Calculations on CaGe2 (I4/mmm, No. 139) with SCAN yield a density of states N(E) averaged over approximately E_F ± 0.2 eV of 0.465 states/eV per atom and a mean Fermi velocity ⟨v_F⟩ of 5.941 10⁵ m/s. With PBEsol, we obtain for CdPbSnSe3 (P3m1, No. 156) (constrained to the MgPbSnSe3 lattice) a density of states N(E) averaged over approximately E_F ± 0.2 eV of 0.021 states/eV per atom. Calculations on L12 ScAl3 with WC yield a density of states N(E) averaged over approximately E_F ± 0.2 eV of 0.315 states/eV per atom and a mean Fermi velocity ⟨v_F⟩ of 7.539 10⁵ m/s. With PBEsol, we obtain for TiWSi (P3m1) a density of states N(E) averaged over approximately E_F ± 0.2 eV of 0.581 states/eV per atom, a mean Fermi velocity ⟨v_F⟩ of 2.192 10⁵ m/s, an orientationally averaged unscreened plasma frequency of 2.242 eV, an intraband plasma energy for polarisation parallel to the basal plane of 2.137 eV, an intraband plasma energy for polarisation parallel to the c axis of 2.438 eV and a ρ_0λ averaged over transport directions of 29.18 10⁻¹⁶ Ω m². With LDA, we obtain for LiRhAl2 (Fm-3m, No. 225) (constrained to the LiRhGa2 lattice) a density of states N(E) averaged over approximately E_F ± 0.2 eV of 0.362 states/eV per atom and a mean Fermi velocity ⟨v_F⟩ of 8.154 10⁵ m/s. Calculations on CaLi (Pm-3m, No. 221) with PBE yield a density of states N(E) averaged over approximately E_F ± 0.2 eV of 0.912 states/eV per atom, a mean Fermi velocity ⟨v_F⟩ of 5.467 10⁵ m/s, a VRH shear modulus G of 8.77 GPa, an isotropic Young's modulus in the Voigt–Reuss–Hill (VRH) scheme of 22.39 GPa, a C11 of 23.91 GPa and a C12 of 13.18 GPa. Calculations on white tin (Sn) (biaxially strained by -2.4% in the (001) plane) with PBEsol yield a density of states N(E) averaged over approximately E_F ± 0.2 eV of 0.442 states/eV per atom, a mean Fermi velocity ⟨v_F⟩ of 12.96 10⁵ m/s, an orientationally averaged unscreened plasma frequency of 9.081 eV, an intraband plasma energy for polarisation parallel to the basal plane of 9.357 eV, an intraband plasma energy for polarisation parallel to the c axis of 8.502 eV and a ρ_0λ averaged over transport directions of 8.482 10⁻¹⁶ Ω m². Calculations on Hf2TiCN2 (P-3m1, No. 164) (constrained to the Hf2ZrCN2 lattice) with r2SCAN yield a density of states N(E) averaged over approximately E_F ± 0.2 eV of 0.366 states/eV per atom, an orientationally averaged unscreened plasma frequency of 5.501 eV, an intraband plasma energy for polarisation parallel to the basal plane of 5.663 eV, an intraband plasma energy for polarisation parallel to the c axis of 5.161 eV, a ρ_0λ averaged over transport directions of 10.23 10⁻¹⁶ Ω m² and an ab-plane ρ × λ of 9.345 10⁻¹⁶ Ω m².